Simulation summary

[WC] MgOSr3 (space group Pm-3m, No. 221) (remark: doubtful: it includes the strain energy of another functional's geometry): E_form = -1.10 eV/atom
[r2SCAN] Mg2AuAg (space group P4/mmm): E_form = -0.42 eV/atom
[vdW-DF-cx] B2TiZr (space group Amm2, No. 38): E_form = -0.77 eV/atom
[HSE06] Pt5Cd (space group P4/mmm): E_form = -0.15 eV/atom
[LDA] CdGeZn (space group Cmcm, No. 63) (remark: doubtful: this method may have relaxed the cell to another structure than the given one): E_form = 0.18 eV/atom
[r2SCAN] RuPdGa2 (space group P4/mmm): E_form = -0.51 eV/atom
[PBEsol] O4PtSe (space group I-4, No. 82): E_form = -0.40 eV/atom
[r2SCAN] AlCaZn (space group P4/nmm, No. 129): E_form = -0.28 eV/atom
[HSE06] Au2MoNi (space group P4mm, No. 99) (remark: doubtful: it includes the strain energy of another functional's geometry): E_form = 0.17 eV/atom
[r2SCAN+rVV10] Sr2MnO3 (space group Immm) (remark: doubtful: it includes the strain energy of another functional's geometry): E_form = -2.74 eV/atom
[r2SCAN] S3W (space group Pmma, No. 51): E_form = -0.20 eV/atom
[r2SCAN] Al2AsPSi2 (space group Cm, No. 8): E_form = -0.39 eV/atom
[WC] CaNbO6V (space group Cm, No. 8) (remark: doubtful: it includes the strain energy of another functional's geometry): E_form = -2.76 eV/atom
[PET-OMAD-S+D3(BJ) (machine-learned potential)] GaS2Sb3Se2Te2 (space group Cm, No. 8): E_form = -0.28 eV/atom
[SCAN+rVV10] Sn5Se4Te (space group Immm) (remark: doubtful: it includes the strain energy of another functional's geometry): E_form = -0.33 eV/atom
[PBEsol] As2EuIO4 (space group P4/mmm, No. 123): E_form = -1.56 eV/atom
[WC] K2Li2SSe (space group P4mm, No. 99): E_form = -1.34 eV/atom
[SevenNet-0 (machine-learned potential)] BeSe2 (space group C2/m, No. 12): E_form = -0.28 eV/atom
[HSE06] As2NbO10Ta (space group Amm2, No. 38): E_form = -1.93 eV/atom
[optPBE-vdW] Cs6OTe2 (space group P-3m1, No. 164): E_form = -1.18 eV/atom
[rMS-RPBEl] Mg3S2Se2Te2Zn3 (space group P1, No. 1) (remark: doubtful: it includes the strain energy of another functional's geometry): E_form = -0.83 eV/atom
[optB88-vdW] AsCu2Ge4Sb5 (space group Cm, No. 8) (remark: doubtful: it includes the strain energy of another functional's geometry): E_form = 0.09 eV/atom
[SCAN+rVV10] Hf2TaZr (space group Fm-3m, No. 225): E_form = 0.17 eV/atom
[PBEsol] PSc2Se (space group R-3m, No. 166): E_form = -1.71 eV/atom
[HSE06] Ge3SnZr8 (space group I4mm, No. 107): E_form = -0.67 eV/atom
[TM] AgCu3 (space group Cmmm, No. 65): E_form = 0.11 eV/atom
[r2SCAN] CuAgHgSiSeTe3 (space group P1): E_form = -0.20 eV/atom
[LDA] BeS2Zn (space group Pmn21, No. 31) (remark: doubtful: it includes the strain energy of another functional's geometry): E_form = -1.02 eV/atom
[LDA] AgSn4 (space group Ccce, No. 68) (remark: doubtful: it includes the strain energy of another functional's geometry): E_form = 0.00 eV/atom
[HSE06] In5NP4 (space group R3m, No. 160): E_form = -0.13 eV/atom
[LDA] Ge3Ta2 (space group I4/mmm, No. 139): E_form = -0.15 eV/atom
[r2SCAN] Al3As2InP2 (space group Pmm2, No. 25): E_form = -0.60 eV/atom